{"formula": "hexagonal La2O3", "sg": "P-3m1", "case": "Al on La's site, charge +1, spin 1/2, about Cs symmetry, nucleus: La with 7 O at 2.34 to 2.80 Å, 2.8 Å from the atom with the most spin, mean of 2 alike", "xc": "DD-PBE0 on HSE06 geometries", "remark": "the isotropic part lacks core polarization", "A_iso(¹³⁹La) [MHz]": -10.3, "axial component T of the ¹³⁹La A-tensor (A∥ = a_iso + 2T) [MHz]": -1.00}